one Al atom replacing In in the vicinity of the bixbyite-type In2O3(001)/amorphous Al2O3 interface, 6.6 Å inside the bixbyite In2O3 layer, measured from interface 1 by HISS (remark: one site in one model; a metastable level in HSE06; the same calculation in HSE06 missed its lab check) → ε(+2/+1) − E_VBM of bixbyite In2O3 2.02 eV, ε(+1/0) − E_VBM of bixbyite In2O3 0.98 eV